First-principles data

gaseous 2-C4F8⁺, doublet, cation of: (E)-octafluoro-2-butene; ωB97X-D3(BJ); lowest net atomic charge on F from Hirshfeld population analysis -0.02 e; highest Hirshfeld charge on any F atom 0.11 e; lowest net atomic charge on C from Hirshfeld population analysis 0.19 e; highest Hirshfeld charge on any C atom 0.25 e; min. Hirshfeld spin on one F atom 0.00; maximum Hirshfeld atomic spin population for F 0.13
gaseous CHF2CF2, name: 1,1,2,2-tetrafluoroethyl radical; ωB97X-D3(BJ); lowest net atomic charge on F from Hirshfeld population analysis -0.09 e; highest Hirshfeld charge on any F atom -0.06 e; Hirshfeld charge on the C atom not bonded to H 0.10 e; Hirshfeld fragment charge q(CH) 0.18 e; min. Hirshfeld spin on one F atom 0.00; maximum Hirshfeld atomic spin population for F 0.11